DFT results

| Formula | Space group | Case | Method | Mean NN distance [Å] | Film thickness measured between the outermost atomic centers [Å] | Shortest interatomic distance d_min [Å] |
|---|---|---|---|---|---|---|
| tetragonal AuSn4 | I4_1/a, #88 | (1 1 0) surface plane, d_slab = 4.4 Å | DFT (r2SCAN) | 2.769 | 2.755 | 2.716 |